DFT results

* BN, primary knock-on boron atom, hexagonal BN structure, atom with 3 N neighbours, 192 atoms at 0 K, lattice from r2SCAN+rVV10, recoil direction [0.37 -1 0.63 0.62] (58° from a bond), passing 0.6 Å from the N atom 4.1 Å along the path, one run with a 39.1 eV recoil: r2SCAN molecular dynamics PKA kinetic energy at t = 257.9 fs 0.08 eV
* CdTe (F-43m) at a substitutional P doping level of 4.5×10²⁰ cm⁻³ (Te-site dopant fraction x = 3.12%), periodic dopant array, charge state q = 0, cell fixed to the undoped r2SCAN+rVV10 lattice, no SOC: TASK on r2SCAN geometries (remark: the same calculation in HSE06 missed its lab check) absorption-edge blueshift 0.203 eV, hole optical mass 0.635 m_e, intraband plasma frequency 0.990 eV
* O4SiZr (space group I41/amd), F_{O}–P_{Si} center, charge 0, atom: O with 1 P at 1.57 Å and 2 Zr at 2.24 to 2.27 Å, 1.6 Å from the defect: r²SCAN O Bader charge q (ground state) -1.47 e, change in O Bader charge relative to the perfect crystal 0.01 e
* the gas-phase ligand exchange TaHCl4 + AlH3 → TaH2Cl3 + AlH2Cl: collision-limit rate theory on r2SCAN-D4//ωB97X-D3(BJ) (remark: not checked against measurements; no saddle was found, and the real rate may be far lower; one step's saddle wasn't found in DFT; the pair may be trapped as a complex) log10 k∞ at 100 °C (upper limit, k∞ in cm³ molecule⁻¹ s⁻¹) -9.4, log10 k∞ at 200 °C (upper limit, k∞ in cm³ molecule⁻¹ s⁻¹) -9.3, log10 k∞ at 300 °C (upper limit, k∞ in cm³ molecule⁻¹ s⁻¹) -9.3, log10 k∞ at 400 °C (upper limit, k∞ in cm³ molecule⁻¹ s⁻¹) -9.3
* (101) face of α-cristobalite (SiO2) bearing 4.9 single silanols (≡Si–OH) per square nanometre, reaction O-W(NtBu)2(NMe2)* + NH2 → O-W(NtBu)2(NMeCH2)* + NH3 (hydrogen abstraction by a radical; following O-H* + W(NtBu)2(NMe2)2 → O-W(NtBu)2(NMe2)* + HNMe2; the grafted W is bonded to one O of the surface), 1.63 nm² supercell: transition-state theory on HSE06-D3(BJ)//r2SCAN+rVV10 (remark: not checked against measurements; depends by tenths of an eV on whether the radical is hydrogen-bonded; depends on whether the radical takes a hydrogen bond) log10 of the gas-surface reaction rate per available site (s⁻¹) at a reactant partial pressure of 1 Torr and 100 °C 3.3, log10 of the gas-surface reaction rate per available site (s⁻¹) at a reactant partial pressure of 1 Torr and 200 °C 3.3, log10 of the gas-surface reaction rate per available site (s⁻¹) at a reactant partial pressure of 1 Torr and 300 °C 3.4, log10 of the gas-surface reaction rate per available site (s⁻¹) at a reactant partial pressure of 1 Torr and 400 °C 3.5, log10 of the first-order rate constant in s⁻¹ for barrier crossing from the adsorbed state at 100 °C 10.2, log10 of the first-order rate constant in s⁻¹ for barrier crossing from the adsorbed state at 200 °C 10.6
* amorphous mixed oxide of indium, gallium and zinc in the atomic proportions 3:1:1, Ga atom (with a share of the trapped electrons; neighbours O at 1.89, 1.91 and 1.93 Å; nearest metal Zn at 2.43 Å; 4.11 Å from the defect) at interstitial H (charge -1; as a hydroxyl; nearest metals In at 2.6 Å, Zn at 2.8 Å, In at 2.8 Å, In at 2.9 Å and In at 3.0 Å): LAK ΔSCF on r2SCAN geometries (remark: not checked against measurements; a learned potential made the glass; it may ionize in a larger cell; metals trap two of the electrons, and in HSE06 such forms are almost never as stable as charge +1; includes a lasting rearrangement of the glass; without the cell's charged background, about 0.2 eV higher per unit of positive charge) ΔBE(Ga 2p) relative to the Ga mean in the defect-free film -0.74 eV
* 4H-CSi, Cl_{C}–P_{Si} center, 4H polytype, charge +1, spin 1/2, on the hexagonal site of C and the hexagonal site of Si, about Cs symmetry, nucleus: C with 4 Si at 1.88 to 1.90 Å, 4.4 Å from the atom with the most spin: DD-PBE0 on HSE06 geometries ¹³C isotropic hyperfine parameter a_iso 23.0 MHz, dipolar part of the ¹³C hyperfine interaction, (A∥ − A_iso)/2 1.41 MHz, site spin magnetisation (Voronoi-cell integration) 0.015 electrons
* Ge, Y_{Ge} defect, at the measured lattice, charge 0, spin 1/2, about C3v symmetry, nucleus: Ge with 3 Ge at 2.51 to 2.52 Å and 1 Y at 3.58 Å, with the most spin: PBEsol on HSE06 geometries (remark: this charge is never the stable one; probably depends on the cell's size; sensitive to the k-mesh) site spin magnetisation (Voronoi-cell integration) 0.119 electrons
* CMo2 (space group Pbcn), Mn_{Mo} defect, rich limits from the elemental reference phases or the onset of spontaneous vacancy formation, neglecting secondary compound phases: optB86b-vdW on r2SCAN geometries (remark: not checked against measurements) heat of solution of bulk manganese at the Mo-rich limit 0.51 eV, heat of solution of bulk manganese at the C-rich limit 0.23 eV
* vitreous HfSiO4, reaction Hf-O + H2S → Hf-SH + H-O of one molecule with one Hf-O bond, with the unreacted molecule adjacent to a single typical 2.06 Å bond, target Hf 6-fold coordinated by O, leaving O 3-fold by Hf at 111° and 115° to the bond: r2SCAN+rVV10 (remark: a learned potential made the glass; other bonds change too) Bader charge on the attacked Hf atom 2.66 e, Bader charge of the leaving oxygen -1.27 e, q_Bader(S of the molecule) -0.10 e, Bader charge on the transferred H atom 0.13 e
* ordered Mg0.25Zn0.75Se (space group P-43m), Fe_{i} defect, alloy with ordered site occupancies: DD-RSH-CAM (remark: a lower state may be missing; this method missed its lab check on levels) ZPL energy for hole capture by the +1 charge state 2.46 eV, lattice reorganization energy λ (h⁺ capture, initial q = +1) 0.74 eV, vertical emission energy for radiative hole capture by the +1 state 1.72 eV, FWHM at 300 K of the luminescence from hole capture by a centre of charge +1 0.48 eV
* clean TiN(100), reaction SiH3* → SiH2* + H* (further dissociation; following SiH3(NiPr2) → SiH3* + NiPr2*; the grafted Si is bonded to no atom of the surface), 1.16 nm² surface cell: r2SCAN+rVV10 zero-point energy difference between transition state and initial state -0.08 eV, zero-point energy correction to the reaction energy -0.03 eV
* (2×2) phase of fcc-site O on Ir(111) at 1/4 ML coverage, surface Ir atom (bonded to O and 9 Ir, and to C of the adsorbate; 1.1 Å below the adsorbate-free surface's top heavy atom) beside intact adsorbed Co(CO)3(NO), adsorption density 0.98 nm⁻²: r2SCAN+rVV10 (remark: partly dissociated, with a bond stretched by over 18%; at best metastable, as a reacted form is lower) r(Ir-O) 2.06 Å, shortest Ir–Ir bond 2.61 Å, longest Ir–Ir bond 2.83 Å, distance from surface Ir to the bonded C atom of the adsorbate 2.11 Å
* amorphous mixed oxide of indium, gallium and zinc in the atomic proportions 1:1:4, O atom (bonded to 2 In and 2 Zn; 3.24 Å from the defect) at an O vacancy holding one H (charge +1; as H on metal; the missing O was bonded to 2 In and 2 Zn; nearest metals In at 1.9 Å, Zn at 2.0 Å, Zn at 2.2 Å, In at 3.0 Å and Ga at 3.0 Å): LAK on r2SCAN geometries (remark: such values missed their lab check; a learned potential made the glass) C_Q(¹⁷O) -2.24 MHz
* amorphous In-Ga oxide (In:Ga = 1:1), Ga atom (bonded to 5 O; 3.93 Å from the defect) at an O vacancy holding two H (charge 0; as two H on metals; the missing O was bonded to 2 In and 1 Ga; nearest metals Ga at 1.7 Å, In at 2.2 Å, In at 2.2 Å, In at 3.6 Å and Ga at 3.7 Å): r²SCAN (remark: not checked against measurements; a learned potential made the glass; with the core hole its sign may differ) initial-state ΔBE(Ga 1s) vs. the Ga mean in the defect-free film 0.11 eV, change in the atom's initial-state Ga 1s binding energy on introducing the defect 0.01 eV
* AsIn (space group F-43m), (100) cleavage, split across an interplanar gap of 1.53 Å, exposing indium on one face and arsenic on the opposite face: r²SCAN (remark: not checked against measurements) maximum traction under rigid separation 19.5 GPa, opening δ at σ_max 0.8 Å
* S vacancy near the interface between amorphous Al2O3 and monolayer MoS2, Al2O3 on top, 1.5 Å into the monolayer MoS2 from interface 1, total charge +2, reaction: H in the S vacancy + H on a nearby anion → the vacancy + H2: r2SCAN+rVV10 (remark: one path at one site in one model; only H's modes are counted; not checked against measurements) change in forward barrier height due to zero-point energy, for hydrogen -0.040 eV, ZPE correction to the forward barrier (D) -0.028 eV, zero-point contribution to the barrier of the back reaction with hydrogen -0.043 eV, ZPE correction to the reverse activation energy (D) -0.030 eV, ZPE(final state) − ZPE(initial state), H isotope 0.003 eV, ZPE correction to ΔE_rxn with D in place of H 0.002 eV
* 2H-MoTe2, Ir_{Mo} defect, each chemical potential set to the energy per atom of the pure element: r2SCAN+rVV10 with HSE06 band edges (remark: not checked against measurements) defect formation energy with EF halfway between the VBM and CBM 1.70 eV, thermodynamically stable charge state at EF = E_VBM + Eg/2 0.00 e
* (10-10) face of GaN whose topmost Ga atoms each carry one NH2 and whose topmost N atoms each carry one H, band of the bend of NH bonded to three Ga (the higher in wavenumber of 2 such; one mode per cell) at the reacting site before the step N-H* + SiMe3(NMe2) → N-SiMe3* + HNMe2, cell area 1.0 nm²: r2SCAN+rVV10 (remark: not checked against measurements) IIR per cell (E ⊥ surface) 0.0 km/mol
* cubic Y2O3 (space group Ia-3), Hf on Y's site next to Si on Y's site, charge 0, C1 symmetry: RPBE at r2SCAN's lattice ⟨d(Si–O)⟩ over 3 O neighbors of the defect Si 1.716 Å
* alpha-Al2O3, C_{O} defect, spin-polarized, total moment 1 μB at charge state -1 and 0 μB at charge state -2, not the lowest-energy structure but a metastable one at charge state -2: HISS (remark: such values missed their lab check) free-to-bound emission linewidth at 0 K (electron capture in charge state -1) 0.78 eV, FWHM at 0 K of the luminescence from hole capture by a centre of charge -2 0.79 eV
* amorphous In-Zn-O with In:Zn = 2:1, O atom (bonded to 3 In and 1 Zn; 2.82 Å from the defect) at interstitial H (charge -1; as H on metal; nearest metals In at 1.8 Å, In at 1.9 Å, In at 3.0 Å, In at 3.4 Å and Zn at 3.7 Å): r²SCAN (remark: not checked against measurements; a learned potential made the glass; usually not the lowest form at this charge; includes a lasting rearrangement of the glass; without the cell's charged background, about 0.2 eV higher per unit of positive charge; with the core hole its sign may differ) initial-state ΔBE(O 1s) vs. the O mean in the defect-free film 0.68 eV, change in the atom's initial-state O 1s binding energy on introducing the defect 0.19 eV
* one additional N atom incorporated in an amorphous Al60Ti40 matrix, in one cell, at the highest saddle of the easiest endless path, with nearby atoms Al 1.90, Al 1.95, Ti 1.95, Ti 2.18 Å away, without zero-point energy: PBEsol on rescaled r2SCAN geometries (remark: not checked against measurements; for H in metallic glasses such barriers are mostly above the measured ones; a learned potential made the glass) activation energy for permeation per atom relative to N2 gas -1.06 eV, diffusion activation energy 2.03 eV
* a free-standing (001) film of 6 cation layers cut from monoclinic (P21/c) Hf0.5Zr0.5O2, Hf and Zr in alternate planes, 2×1 cell, bare, doped with 1 Zn for Hf and 1 O vacancy per 53 Å² cell, dopants in the outermost cation layer at the face with the lower vacuum level before doping: r2SCAN+rVV10 (remark: not checked against measurements) mean bond-vector displacement upon doping in cation plane 1, counted from the undoped film's higher-vacuum-level face 0.00 Å, mean bond-vector displacement upon doping in cation plane 2, counted from the undoped film's higher-vacuum-level face 0.01 Å, mean bond-vector displacement upon doping in cation plane 3, counted from the undoped film's higher-vacuum-level face 0.01 Å, mean bond-vector displacement upon doping in cation plane 4, counted from the undoped film's higher-vacuum-level face 0.03 Å, mean bond-vector displacement upon doping in cation plane 5, counted from the undoped film's higher-vacuum-level face 0.13 Å, mean bond-vector displacement upon doping in cation plane 6, counted from the undoped film's higher-vacuum-level face 0.57 Å
* interstitial Na near the interface of amorphous Al2O3 on amorphous InGa3Zn2O8, 1.5 Å into the amorphous InGa3Zn2O8 from interface 2, bonded to 5 O + 1 Zn at charge +1: HSE06 (remark: one site in one model; the defect moves or rebonds away from this site) total spin moment in charge state +1 0.00 Bohr magnetons, nearest-neighbor distance of the Na atom, to O, charge state +1 2.247 Å, partial charge of the sodium atom from intrinsic atomic orbitals, charge state +1 0.82 e
* ligand-exchange intermediate for Co(CH2CHCH2)(CO)3(g) + Al(C2H5)3(g) → Co(C2H5)(CO)3(g) + Al(CH2CHCH2)(C2H5)2(g), on the singlet surface, new bonds made with the old ones still present: ωB97X-D3(BJ) length of the Co–C bond that is cleaved in the reaction 2.03 Å, Mayer bond order (MBO) of the Co–C bond cleaved during the reaction 0.93, length of the Al–C bond that is cleaved in the reaction 2.00 Å, Mayer bond order (MBO) of the Al–C bond cleaved during the reaction 0.89, Co–C distance (bond formed in the reaction) 2.45 Å, Mayer bond index of the Co-C bond that the reaction creates 0.21
* free-standing α-PbO2-type (Pbcn) SnO2(001) slab with 2 cation layers, pristine surface, indexed using lattice parameters 4.7, 5.7 and 5.2 Å: HSE06 on r2SCAN+rVV10 geometries (remark: not checked against measurements) excess energy of the underlying bulk polymorph over bulk rutile (P42/mnm) 59.1 meV per cation
* ordered AlSb0.5As0.5 (space group P-4m2), I_{Sb} defect, alloy with ordered site occupancies: r2SCAN+rVV10 with HSE06 band edges (remark: spin-orbit coupling matters here, and is left out; a charge may not be stable) (2+/1+) charge transition level above the VBM 1.12 eV, (2+/1+) charge transition level below the CBM 0.21 eV, (1+/0) charge transition level above the VBM 1.20 eV, (1+/0) charge transition level below the CBM 0.14 eV
* CoSi2 (space group Fm-3m), cleavage along a (111) plane doped with N at Si sites, fluorite lattice, N sheet at 2.05 per nm² = 1 per 4 2D primitive cells, neutral cell, interplanar spacing at the cut 1.53 Å, Si termination on both cleaved faces: PBEsol on rescaled r2SCAN geometries (remark: not checked against measurements; may be of another magnetic state) relaxed ΔW_sep per N atom (bulk-to-surface E_seg, negative if embrittling) -1.73 eV, relative change in relaxed W_sep vs. the pure crystal -16.5 %, relaxed W_sep (total for the two surfaces) 2.86 J m-2
* initially bare α-MoO3(010), after adsorbing 7.0 HBr per nm², 1.29 nm² cell: RPBE//r2SCAN+rVV10 (remark: a rebuilt layer, which a real surface needn't reach; the slab may be too thin) ΔE_vac vs. the unmodified surface (referenced to the potential deep in the slab) -1.31 eV
* near-interface Ga_As in the pseudomorphic In0.5Ga0.5As/InP(001) heterostructure, 1.0 Å deep in In0.5Ga0.5As from interface 1, site coordinated by 1 Ga and 3 In: HSE06 (remark: one site in one model; one charge is only metastable; not converged with the cell's size; this method missed its lab check) thermodynamic charge transition level ε(+2/+1) referenced to the In0.5Ga0.5As valence band maximum -0.30 eV, CTL (+2/+1) depth below the In0.5Ga0.5As CBM 0.82 eV, thermodynamic charge transition level ε(+2/+1) referenced to the InP valence band maximum 0.16 eV, CTL (+2/+1) depth below the InP CBM 1.16 eV, thermodynamic charge transition level ε(+1/0) referenced to the In0.5Ga0.5As valence band maximum -0.09 eV, CTL (+1/0) depth below the In0.5Ga0.5As CBM 0.61 eV
* CH3O-covered Al/Cu-terminated θ-CuAl2(101) surface, surface cell area 1.41 nm²: rev-vdW-DF2 (remark: not checked against measurements; lies above a mixture of thinner and denser layers in rev-vdW-DF2) E_f/adsorbate (mean) at 2.8 per nm², gas references CH4, H2O and H2 -0.16 eV